Simulation summary

WC predicts that Mn2AuCuN (space group P4/mmm) has a calculated band gap of 0.00 eV.

hybrid DFT (HSE06) gives SrSiOSe2 (space group P2_12_12_1) a calculated band gap of 4.38 eV.

hybrid DFT (HSE06) predicts that ReAu3Cu (space group C2/c) (on the lattice of MnAu3Cu) has a calculated band gap of 0.00 eV.

HSE06+D3(BJ) predicts that C7H5Br2NO2 (space group P-1) has a calculated band gap of 3.68 eV.